Calculated properties

- ditungsten nitride (W2N) in I41/amd, No. 141, Mn interstitial: r2SCAN Bader charge of Mn -0.04 e, magnetic moment of Mn 0 μB, relaxation volume 16.9 Å³, shortest Mn-N distance 2.07 Å, shortest Mn-W distance 2.19 Å
- niobium(III) nitride (NbN) in P-6m2, No. 187, vacancy-mediated Mn diffusion, on Nb's site, paired with a vacancy of Nb: r2SCAN Bader charge of Mn (at the transition state) 1.07 e, magnetic moment of Mn (at the transition state) 3.68 μB, relaxation volume (at the transition state) -3.8 Å³, shortest Mn-N distance (at the transition state) 2.25 Å, shortest Mn-Nb distance (at the transition state) 2.85 Å